According to r2SCAN+rVV10, a surface W atom (bonded to 10 W, and to C of the adsorbate; level with the adsorbate-free surface's top heavy atom; one of 3 alike) beside reacted CF2 (split into CF (on W) and F (on W)) on W(110) (clean surface) (surface concentration Γ = 0.88 nm⁻²) (remark: other products may be lower) has a smallest bond length d(W–W) of 2.68 angstrom, a maximum bond distance r_max(W–W) of 3.31 angstrom and a W–C bond length to the adsorbate of 2.10 angstrom.